Compound & Space group & System & Theory & Result \\
\hline
Ca2AgN & Cmcm & - & DFT (PBEsol) & lattice constant a 3.529 Å; lattice constant b 18.24 Å; unit cell dimension c 4.876 Å; mass per unit volume 4.276 g/cm^3; mean nearest-neighbour distance 2.485 Å; shortest interatomic distance d$_{min}$ 2.369 Å \\
MgNi4Ga3 & R-3m & In substituting for Ga (8-fold site), 1 in 12 & DFT (r2SCAN) & lattice constant a 4.132 Å; unit cell dimension c 20.24 Å; mean dopant-site bond length (CN = 8) 2.583 Å; atomic volume change ΔΩ/Ω$_0$ 1.719 % \\